Calculated properties

r2SCAN molecular dynamics predicts that the recoil ejection of H from the surface of clean W(110) surface after addition of 3.5 H/nm² (kick along the outward normal to the H atom, which has 3 H-W bonds to the surface and is outermost, 0.85 nm² cell at 0 K, one trajectory after a recoil of 3.352 eV) has a force pulling the H atom back toward the surface at 2.18 fs of 1.75 eV/Å, a force pulling the H atom back toward the surface at 4.72 fs of 2.05 eV/Å, a force pulling the H atom back toward the surface at 8.14 fs of 1.68 eV/Å, a force pulling the H atom back toward the surface at 12.28 fs of 0.61 eV/Å and a force pulling the H atom back toward the surface at 20.51 fs of 0.21 eV/Å.

r2SCAN molecular dynamics predicts that the recoil ejection of H from the surface of clean Ru(0001) surface after addition of 1.3 H/nm² (kick along the outward normal to the H atom, which has 3 H-Ru bonds to the surface and is outermost, 0.76 nm² cell at 0 K, one trajectory after a recoil of 3.067 eV) has a force pulling the H atom back toward the surface at 2.29 fs of 1.75 eV/Å, a force pulling the H atom back toward the surface at 5 fs of 1.99 eV/Å, a force pulling the H atom back toward the surface at 8.83 fs of 1.09 eV/Å, a force pulling the H atom back toward the surface at 13.66 fs of 0.47 eV/Å and a force pulling the H atom back toward the surface at 22.12 fs of 0.17 eV/Å.

r2SCAN molecular dynamics predicts that the recoil ejection of H from the surface of clean Cu(111) surface after addition of 6.1 H/nm² (kick along the outward normal to the H atom, which has 3 H-Cu bonds to the surface and is outermost, 0.66 nm² cell at 0 K, one trajectory after a recoil of 2.816 eV) has a force pulling the H atom back toward the surface at 2.39 fs of 1.74 eV/Å, a force pulling the H atom back toward the surface at 5.28 fs of 1.93 eV/Å, a force pulling the H atom back toward the surface at 9.55 fs of 0.83 eV/Å and a force pulling the H atom back toward the surface at 14.9 fs of 0.34 eV/Å.

r2SCAN molecular dynamics gives the recoil ejection of H from the surface of Si(111), with one OH on each top Si atom (kick along the outward normal to the H atom, which has 1 H-O bond to the surface and lies 0.01 Å below the highest atom, 1.15 nm² cell at 0 K, one trajectory after a recoil of 5.394 eV) a force pulling the H atom back toward the surface at 1.76 fs of 5.28 eV/Å, a force pulling the H atom back toward the surface at 4.14 fs of 4.68 eV/Å, a force pulling the H atom back toward the surface at 9.08 fs of 0.38 eV/Å and a force pulling the H atom back toward the surface at 16.5 fs of 0.06 eV/Å.

r2SCAN molecular dynamics gives the recoil ejection of H from the surface of clean Mo(110) surface after addition of 4.8 H/nm² (kick along the outward normal to the H atom, which has 3 H-Mo bonds to the surface and is outermost, 0.84 nm² cell at 0 K, one trajectory after a recoil of 3.246 eV) a force pulling the H atom back toward the surface at 2.22 fs of 1.66 eV/Å, a force pulling the H atom back toward the surface at 4.79 fs of 1.95 eV/Å, a force pulling the H atom back toward the surface at 7.56 fs of 1.69 eV/Å, a force pulling the H atom back toward the surface at 12.47 fs of 0.60 eV/Å and a force pulling the H atom back toward the surface at 19.79 fs of 0.24 eV/Å.

r2SCAN molecular dynamics predicts that the recoil ejection of H from the surface of rearranged form of α-cristobalite SiO2(101) with NH2 (kick along the outward normal to the H atom, which has 1 H-N bond to the surface and is outermost, 1.63 nm² cell at 0 K, one trajectory after a recoil of 5.469 eV) has a force pulling the H atom back toward the surface at 1.81 fs of 5.59 eV/Å, a force pulling the H atom back toward the surface at 4.56 fs of 2.56 eV/Å, a force pulling the H atom back toward the surface at 10.46 fs of 0.34 eV/Å, a force pulling the H atom back toward the surface at 17.38 fs of 0.07 eV/Å and a force pulling the H atom back toward the surface at 26.19 fs of 0.02 eV/Å.